Q: What does r2SCAN+D3(BJ) give for Sr2Al2Te5 (space group P-3m1) (on the lattice of Ca2Al2Te5)?
A: The conduction-band effective mass is 0.18 m_e.

Task: estimate the vdW-DF-C09 result for cubic Ta7Ir (space group Im-3m).
Answer: average DOS within approximately ±0.2 eV of the Fermi level 0.886 states/eV per atom, VRH shear modulus G 60.80 GPa, isotropic Young's modulus in the Voigt–Reuss–Hill (VRH) scheme 167.9 GPa, elastic stiffness c11 336.7 GPa, elastic stiffness c12 183.1 GPa and elastic stiffness c44 51.99 GPa

Q: What does DFT (PBEsol) give for cubic SrVO3 (space group Pm-3m) (+1.5% uniaxial strain along [110], other dimensions held) (remark: doubtful)?
A: The maximum local spin moment is 0.262 μB.

Task: estimate the DFT (r2SCAN) result for monoclinic CrSbS2 (space group C2/m).
Answer: unit-cell parameter a 6.023 angstrom, unit-cell parameter b 3.478 angstrom, c-axis lattice parameter 8.262 angstrom, mass per unit volume 4.705 g/cm^3, average distance from each atom to its closest neighbor 2.470 angstrom and ∠(a, c) of the conventional cell 104.0 degrees

Q: What does r2SCAN+rVV10 give for CrBO4 (space group I-4)?
A: The cell volume per atom is 11.9 Å³/atom.

Task: estimate the DFT-LDA result for Sn2SiGeO8 (space group I-4m2).
Answer: calculated min. direct gap 1.667 eV

Q: What does DFT (r2SCAN) give for monoclinic Y6ScInN8 (space group P2/m) (uniaxial strain ε = +1.6% along [100])?
A: The directionally averaged hole effective mass (harmonic mean) is 0.483 m_e, the E_strained − E_unstrained is 2.975 meV atom⁻¹ and the uniaxial stress (tension positive) is 4.401 GPa.

Task: estimate the MACE-MPA-0 (machine-learned potential) result for Sn2HfGe3Se12 (space group P1).
Answer: enthalpy of formation -0.37 eV atom⁻¹

Task: estimate the DFT (r2SCAN) result for Cu4InSn2Sb (space group Pmm2).
Answer: average DOS within approximately ±0.2 eV of the Fermi level 0.308 states/eV per atom, VRH shear modulus G 32.28 GPa, isotropic Young's modulus in the Voigt–Reuss–Hill (VRH) scheme 85.67 GPa, Hill-averaged Poisson ratio 0.327, aggregate compressional wave velocity V_P 3.888 km/s and polycrystalline transverse sound velocity 1.972 km/s

Q: What does DFT (r2SCAN) give for orthorhombic PdSiTe (space group Pca2_1) ((100)-plane biaxial strain: +1%) (remark: doubtful: the average over energy may be far from the value at the Fermi level itself, and can even change the other way)?
A: The average DOS within approximately ±0.4 eV of the Fermi level is 0.185 states/eV per atom.

Task: estimate the MS2 result for monoclinic BeZnSe2 (space group Cm).
Answer: calculated band-gap energy 2.83 eV

Task: estimate the PET-OMat-S+D3(BJ) (machine-learned potential) result for orthorhombic Cd3MgS2Te2 (space group Pmm2) ((100)-plane biaxial strain: +0.8%).
Answer: E_strained − E_unstrained 0.806 meV atom⁻¹ and mean in-plane stress σ_∥ (positive = tensile) 0.555 GPa

Task: estimate the DFT (PBEsol) result for Ga4AlP5 (space group I-4m2).
Answer: calculated min. direct gap 1.439 eV

Q: What does rVV10 give for trigonal Pd3Ta2S8 (space group P-3m1)?
A: The conduction-band effective mass is 1.41 m_e.

Q: What does DFT (PBEsol) give for Co5PtCu (space group I4mm)?
A: The total magnetic moment per atom is 1.21 μB per atom.

Q: What does DFT-LDA give for Ba2Ir3O8 (space group C2/m)?
A: The average DOS within approximately ±0.4 eV of the Fermi level is 0.483 states/eV per atom.

Task: estimate the hybrid DFT (HSE06) result for orthorhombic PbGe2Si5 (space group Pmm2).
Answer: calculated min. direct gap 0.740 eV and median optical transition energy 4.053 eV

Task: estimate the MACE-MPA-0 (machine-learned potential) result for HgMg2SeTe2 (space group C222) (remark: without LO-TO splitting).
Answer: highest Γ-point phonon frequency 283 cm^-1

Task: estimate the MACE-MPA-0 (machine-learned potential) result for Pt2GaSi (space group P21/m).
Answer: cell volume per atom 15.8 Å³/atom

Task: estimate the DFT (PBEsol) result for rhombohedral BeMg6Te7 (space group R3).
Answer: frequency of the lowest Γ-point optical mode (negative values denote imaginary frequencies) 49.85 cm^-1

Task: estimate the vdW-DF-cx result for tetragonal InGaAlAs3 (space group I4mm).
Answer: average DOS within approximately ±0.2 eV of the Fermi level 0.335 states/eV per atom

Task: estimate the TM result for tetragonal Mg6OsS6O2 (space group I4/mmm).
Answer: enthalpy of formation -1.34 eV atom⁻¹

Q: What does DFT (PBEsol) give for NbCrN (space group P4/nmm)?
A: The average DOS within approximately ±0.2 eV of the Fermi level is 0.379 states/eV per atom.

Task: estimate the r2SCAN+rVV10 result for rhombohedral Ge2S3 (space group R-3).
Answer: unit-cell parameter a 6.089 angstrom, c-axis lattice parameter 19.69 angstrom, mass per unit volume 3.805 g/cm^3 and average distance from each atom to its closest neighbor 2.401 angstrom